| Compound | System | Functional | Remark | Molecular adsorption energy (negative if bound) [eV] |
|---|---|---|---|---|
| amorphous SiO2 with 4.1 OH per nm² | tetrakis(ethylmethylamido)hafnium adsorbed on a full inhibitor layer of acetic acid (bound by AcOH + OH* → C2H3O2* + H2O; 3.4 per nm²), 1.45 nm² cell | optB88-vdW//r2SCAN+rVV10 | not checked against measurements; one patch of a glass that a learned potential made; the slab has a lower form | -1.30 |
| bare (110) face of tungsten | tetrakis(dimethylamido)hafnium adsorbed on a full inhibitor layer of (dimethylamino)trimethylsilane (bound by SiMe3(NMe2) → SiC5H14N* + ½ H2; 2.0 per nm²), 1.48 nm² cell | r2SCAN+rVV10 | not checked against measurements | -0.69 |